GGA-PBEsol predicts that Hf_Ni^{0} in HfNi4As2 [P42/mnm] (28-atom supercell) has a mean density of states in a window of roughly ±0.4 eV centred on EF of 0.627 states/eV per atom.
HSE06@PBE gives the (11-20) surface of GaBN2 [P3m1] (5.7 Å film) a valence band maximum below the vacuum level of 6.0 eV.
PBE+D3(BJ) gives an ultrathin sheet of WMoS4 [Cm] (1 layer thick) a valence band maximum below the vacuum level of 5.8 eV.
HSE06@PBE gives the (100) SnSiO4 surface [P-421m] (9.1 Å slab) a valence band maximum below the vacuum level of 8.8 eV.
GGA-PBEsol gives wurtzite zinc(II) oxide [P63mc] a formation energy per atom of -1.5 eV per atom. As measured, it has a formation enthalpy of -348 kJ/mol (zincite, 298 K).
GGA-PBEsol gives the (10-10) surface of K2GeF6 [P-3m1] (9.7 Å film) a surface energy of 0.2 J/m².
rSCAN predicts that the (11-20) HgZnSSe surface [P3m1] (8.1 Å slab) has a valence band maximum below the vacuum level of 6.1 eV.
GGA-PBEsol gives a neutral Li interstitial in Cs2SiAs2 [Ibam] (30-atom cell) a largest displacement of a host atom of 0.497 Å.